Formula	System	Theory	QTAIM charge of the reacting Ru atom at the transition state [e]	QTAIM charge of the reacting C atom at the transition state [e]	QTAIM charge of the reacting H atom at the transition state [e]
bare Ru(0001) slab	reaction Ta(NMe2)5 → C10H29N5Ta* + H* (by C-H scission; Ta(NMe2)5 = pentakis(dimethylamido)tantalum) at a full inhibitor layer of acetic acid (bound by AcOH → C2H3O2* + ½ H2; 7.6 per nm²), less one molecule per cell,, simulation cell cross-section 1.57 nm²	r2SCAN+rVV10	0.04	0.53	-0.18